{"compound": "α-quartz SiO2(0001) with 9.7 geminal silanols per nm²", "system": "surface O atom (bonded to H and Si, and to Hf of the adsorbate; donating an H bond to O; 0.2 Å above the adsorbate-free surface's top heavy atom) beside intact adsorbed HfI4, coverage 0.70 per nm²", "method": "r2SCAN ΔSCF on r2SCAN+rVV10 geometries", "remark": "its lab check passed, but had no case like this", "O 1s binding energy (referenced to the vacuum level of the adsorbate-free surface, calibrated to one measured line) [eV]": 538.81, "O 1s binding energy shift relative to the substrate peak [eV]": 0.80, "ΔBE_initial(O 1s) vs. substrate peak [eV]": 1.06, "final-state relaxation term in BE(O 1s) − BE(substrate O 1s) [eV]": -0.26}
{"compound": "gaseous CaMe2", "system": "name: dimethylcalcium", "method": "binary-encounter-Bethe (BEB) theory on Hartree-Fock orbitals with an ωB97M-V threshold", "remark": "not checked against measurements", "total electron-impact ionization cross section at 50 eV [Å²]": 11.3, "total electron-impact ionization cross section at 70 eV [Å²]": 11.2, "total electron-impact ionization cross section at 100 eV [Å²]": 10.4, "total electron-impact ionization cross section at 200 eV [Å²]": 7.69, "total electron-impact ionization cross section at 500 eV [Å²]": 4.28, "total electron-impact ionization cross section at 1000 eV [Å²]": 2.54}
{"compound": "amorphous Si₃N₄ with surface densities of 4.3 NH₂ and 4.3 NH per nm²", "system": "reaction RuCpEt(CO)2 → Ru(C5H5)Et(CO)* + CO (RuCpEt(CO)2 = dicarbonyl(cyclopentadienyl)(ethyl)ruthenium) at a full inhibitor layer of acetic acid (bound by AcOH + NH2* → C2H3O2* + NH3; 4.3 per nm²), less one molecule per cell,, 1.16 nm² surface unit cell", "method": "r2SCAN+rVV10", "remark": "not checked against measurements; an unconfirmed saddle; its edge-sharing tetrahedra may be unusually reactive; one patch of a glass that a learned potential made; the slab has a lower form", "transition-state energy referenced to the reactants at infinite separation [eV]": 1.56, "activation energy from the adsorbed state [eV]": 2.42, "TS energy on the inhibited surface relative to that on the uninhibited surface, each at its best site [eV]": 0.16}
{"compound": "F substituting for O at the 180° domain wall on (100) in tetragonal PbTiO₃", "system": "epitaxially strained to SrTiO₃ (a and b fixed), charge state q = +1, defect at fractional coordinates (0.5, 0, 0.5) of the non-polar parent cell, one defect per 65 Å² of wall, planar wall motion", "method": "PBEsol on r2SCAN+rVV10 geometries", "remark": "not checked against measurements; uncorrected for its images' field, which can attract the wall", "Ea for the wall step through the defect, easier direction [eV]": 0.426, "Ea for the wall step through the defect, harder direction [eV]": 0.426, "Ea for domain-wall motion past the defect (overall, easy direction) [eV]": 0.426, "largest overall uphill energy for the domain wall to get past the defect, harder of the two directions [eV]": 0.426}
{"compound": "wurtzite AlN:C,O (4.17% C and 4.17% O on an anion-site basis)", "system": "fully relaxed Al₄₈C₂N₄₄O₂ supercell", "method": "r2SCAN+rVV10", "crystal density [g cm⁻³]": 3.262, "effective polar phonon frequency perpendicular to the c axis [cm-1]": 666, "effective polar phonon frequency (∥ c) [cm-1]": 601}
{"compound": "AlN", "system": "Zn–O defect pair (Zn_{Al}–O_{N}), energetically preferred configuration in each charge state", "method": "HSE06", "remark": "not checked against measurements", "lowest principal value of the elastic dipole tensor for q = +1, EF = E_VBM (positive = expansive) [eV]": 1.6, "median eigenvalue of Pij for q = +1 and EF = Ev (positive = lattice expansion) [eV]": 2.7, "largest eigenvalue of the defect force-dipole tensor at charge +1, with the Fermi level at the valence band edge (positive when the defect expands the lattice) [eV]": 6.7}
{"compound": "2-atom Sn cluster on TiN(111) capped by 1 ML NH occupying the N sites of the following layer", "system": "energetically best arrangement flat on the substrate", "method": "r2SCAN+rVV10", "remark": "an idealized termination", "shortest Sn-Sn internuclear distance in the cluster [Å]": 3.34, "minimum distance to surface N atoms [Å]": 2.14, "Q_Bader of the cluster [e]": 2.26, "net spin magnetisation of the cluster by Hirshfeld partitioning [μB]": 0.0, "cluster–support adhesion energy, E_adh (gas-phase cluster fixed in the adsorbed geometry as reference, positive for binding) [eV]": 2.59}
{"compound": "non-polar orthorhombic (Pbcn) HfO2 with Al on 12.5% of the cation sites and compensating vacancies on 3.12% of the O sites, with the dopants filling adjacent cation planes in turn, normal to the polar phase's c axis", "system": "fully relaxed Hf₂₈Al₄O₆₂ supercell", "method": "HSE06 on r2SCAN+rVV10 geometries", "remark": "not checked against measurements", "energy relative to the polar o-phase (Pca2_1) [meV per formula unit]": -4.9}
{"compound": "Al in place of one Ir atom 4.4 Å below the Al/Ir-terminated IrAl(110) surface", "method": "r2SCAN+rVV10 on rescaled rev-vdW-DF2 geometries", "remark": "the same calculation in rev-vdW-DF2 missed its lab check on pure metals", "E_f(Al_Ir) with respect to solid Al and Ir [eV]": 1.97}
{"compound": "Y-doped wurtzite AlN with Y on 33.3% of cation sites", "system": "(0001) thin film under -2% biaxial strain, one quasirandom Al₃₂Y₁₆N₄₈ supercell", "method": "r2SCAN+rVV10", "average Bader charge per Al atom [e]": 2.48, "average Bader charge per Y atom [e]": 1.95, "average Bader charge per N atom [e]": -2.31}
{"compound": "clean Ru(0001)", "system": "reaction ethanedithiol → C2H5S2* + H* (by C-H scission; ethanedithiol = 1,2-ethanedithiol), surface cell area 1.01 nm², p = 10 Pa", "method": "transition-state theory on rev-vdW-DF2//r2SCAN+rVV10", "remark": "this method missed its lab check on sticking probabilities; with estimated vibrations", "log10 of the rate constant from the adsorbed state in s⁻¹ at 250 °C": 8.6}
{"compound": "Al(hfac) adsorbed on Rh(211)", "system": "hfac: hexafluoroacetylacetonate", "method": "rev-vdW-DF2", "remark": "this method missed its lab check", "formation energy w.r.t. Al(s) + H₂O(g) + CH₄(g) + HF(g) + H₂(g) [eV]": 4.79}
{"compound": "gaseous ScCp", "system": "name: (cyclopentadienyl)scandium", "method": "ωB97M-V//ωB97X-D3(BJ)", "energy change on structural relaxation of the cation after vertical ionization [eV]": -0.06, "energy of the relaxed anion relative to the anion at the neutral geometry [eV]": -0.06}
{"compound": "polar orthorhombic (Pca21) ZrO2 with Y on 6.25% of the cation sites and Ta on 6.25% of the cation sites", "system": "(001) film at +2% biaxial strain, one quasi-random Zr28Y2Ta2O64 cell, uniform polarization reversal with the polar and spacer layers swapping roles", "method": "r2SCAN+rVV10", "remark": "not checked against measurements; the path passes a structure below both polar states", "switching barrier Eb [meV per formula unit]": 13.4}
{"compound": "Si(111), with one H on each top Si atom, after adsorbing 2.6 HCl per nm²", "system": "1.15 nm² cell", "method": "HSE06//r2SCAN+rVV10", "remark": "a rebuilt layer, which a real surface needn't reach; r2SCAN+rVV10 missed its lab check on level shifts", "valence band maximum of the slab relative to vacuum [eV]": -5.62, "lowest unoccupied state of the slab, referenced to the vacuum level [eV]": -3.77}
{"compound": "AlAs", "system": "Na dopant on an Al site (Na_{Al})", "method": "HSE06", "(+/0) defect level above the top of the valence band [eV]": 0.36, "(+/0) defect level below the bottom of the conduction band [eV]": 1.73, "(0/-) defect level above the top of the valence band [eV]": 0.65, "(0/-) defect level below the bottom of the conduction band [eV]": 1.44, "(-/2-) defect level above the top of the valence band [eV]": 0.98, "(-/2-) defect level below the bottom of the conduction band [eV]": 1.11}
{"compound": "the gas-phase reaction RuOF3 → RuOF2 + F", "method": "ωB97M(2)//PBE0-D3(BJ)", "remark": "not checked against measurements; a ground state's spin is unsure", "reaction enthalpy ΔrH at T = 298 K [kJ mol⁻¹]": 285.0}
{"compound": "tetragonal ZrO₂ (P42/nmc)", "system": "in-plane cell vectors of the polar phase's (001) plane scaled by -2% biaxial strain, own orientation of lowest energy", "method": "r2SCAN+rVV10", "remark": "not checked against measurements", "theoretical band gap [eV]": 4.6}
{"compound": "gas-phase reaction SbH2(NEtMe) → SbH2(NHMe) + C2H4", "method": "ωB97M(2)//PBE0-D3(BJ)", "remark": "not checked against measurements", "one-step activation enthalpy at 298 K [kJ mol⁻¹]": 265.0}
{"compound": "bcc niobium Σ17(410)[001] symmetrical tilt grain boundary", "method": "RPBE", "remark": "not checked against measurements; the work of separation may be too high; may not be converged; may depend on the cell's size", "work of separation [J/m2]": 3.23}
{"compound": "amorphous ternary oxide containing indium and gallium in a mole ratio of 2 to 1", "system": "O atom (bonded to 2 In and 1 Ga; 2.63 Å from the defect) at interstitial H (charge -1; as H on metal; nearest metals Ga at 1.5 Å, Ga at 2.6 Å, Ga at 2.9 Å, In at 2.9 Å and In at 3.3 Å)", "method": "r2SCAN", "remark": "such values missed their lab check; a learned potential made the glass; usually not the lowest form at this charge; includes a lasting rearrangement of the glass", "¹⁷O QCC (C_Q) [MHz]": 3.21, "quadrupole asymmetry parameter η": 0.33}
{"compound": "O vacancy occupied by two H in amorphous In-Ga-Zn oxide with In:Ga:Zn = 10:1:1", "system": "site-averaged", "method": "HSE06", "remark": "a learned potential made the glass; not checked against measurements; the RPA puts such levels lower in energy", "(2+/0) defect level below the bottom of the conduction band [eV]": -1.04, "energy separation EC − ET for the +2/0 transition, each charge state having made any downhill hop [eV]": -0.92}
{"compound": "interstitial carbon near the interfaces of SiO₂ on the polar basal faces of 4H-SiC", "system": "6.1 Å into the 4H-SiC from interface 2, the C face, (000-1), of 4H-SiC against SiO2, bonded to 1 C + 2 Si at charge +2, bonded to 4 Si at charge -2", "method": "HSE06", "remark": "one site in one model; a lower state of another sort isn't counted; the defect moves or rebonds away from this site; this method missed its lab check", "effective correlation energy U_eff at charge state 0 [eV]": 1.07, "effective correlation energy U_eff at charge state -1 [eV]": 0.10}
{"compound": "Si–Si bond cleavage in Si(SiH₃)₂(OH)-SiH₃ (a cluster model of silicon) via acid hydrolysis with aqueous H₃O⁺", "system": "3 additional explicit water molecules, 1 M etchant, direct pathway without adduct formation", "method": "LC-ωPBE-D3(BJ)/SMD//B3LYP-D4", "remark": "this method missed its lab check; probably too high, as the hydronium must stay beside the bond", "Gibbs free energy of association of the separated reactants into the reactant complex at 25 °C [kJ mol⁻¹]": 27.9, "relative free energy of the TS (Si-O formation, Si-Si cleavage and 3 H transfers, separated reactants = 0, 25 °C) [kJ mol⁻¹]": 174.2, "ΔG(separated reactants → product complex) at 25 °C [kJ mol⁻¹]": -35.9}
{"compound": "one Cs atom on substrate-free graphene with a complex of one C vacancy and 3 N substitutionals on its rim sites", "system": "adsorption site, 71-atom periodic sheet", "method": "r2SCAN+rVV10", "work function on the adatom side of the sheet [eV]": 3.20}
{"compound": "the gas-phase dissociative electron attachment e⁻ + SiH2(SMe) → SiH2⁻ + SMe", "method": "PBE0-D3(BJ)//ωB97X-D3(BJ)", "remark": "not checked against measurements", "thermodynamic energy threshold E_thr at 0 K [eV]": 1.67}
{"compound": "second reaction intermediate (IM2) in the aqueous-phase B–N scission of the SiBN model cluster B(OH)₂-NHSiH₃ by HF", "system": "3 further explicit waters, etchant at 1 mol/L, associative path; at this point: adduct", "method": "B3LYP-D4/C-PCM", "B-N bond distance (bond to the leaving group) [Å]": 1.618, "new B–F bond length [Å]": 1.433, "entering group–reaction centre–leaving group bond angle [degrees]": 105}
{"compound": "gas-phase reaction Al(hfac)3 + H2O → Al(OH)(hfac)2 + Hhfac", "system": "hfac: hexafluoroacetylacetonato", "method": "PBE0-D3(BJ)", "magnitude of the imaginary frequency at the transition state [cm-1]": 482, "O-H distance of the breaking bond at the TS [Å]": 1.394, "Al-O distance of the breaking bond at the TS [Å]": 2.244, "RTS(O-H) for bond formation [Å]": 1.096, "RTS(Al-O) for bond formation [Å]": 1.787}
{"compound": "a-In–Ga–Zn–O with cation ratio In:Ga:Zn = 2:2:1", "system": "In atom (bonded to 6 O at 2.10 to 2.27 Å), no defects, quench #8", "method": "r2SCAN with semicore states", "remark": "such values missed their lab check, which had only other elements; a learned potential made the glass", "¹¹⁵In quadrupolar coupling constant C_Q [MHz]": 201}
{"compound": "gas-phase reaction ZnCl(NEt2) → ZnCl + NEt2", "method": "a collision-limit estimate on r2SCAN-D4//PBE0-D3(BJ)", "remark": "not checked against measurements", "upper bound on log10(k∞/s⁻¹) at 200 °C": -11.1, "upper bound on log10(k∞/s⁻¹) at 300 °C": -5.9, "upper bound on log10(k∞/s⁻¹) at 400 °C": -2.2}
{"compound": "O atom transfer from adsorbed CO₂ to the Si-terminated TaSi₂(101̄2) surface, leaving CO*", "method": "RPBE//rev-vdW-DF2", "apparent activation energy relative to the gas-phase reactant [eV]": 0.53}
{"compound": "amorphous InGaZnO₄ generated with a cooling rate of 3 K/ps", "system": "O atom (bonded to 1 In, 1 Ga and 2 Zn at 1.93 to 2.20 Å), no defects, quench #2", "method": "LAK on r2SCAN geometries", "remark": "such values missed their lab check; a learned potential made the glass", "¹⁷O QCC (C_Q) [MHz]": 1.89}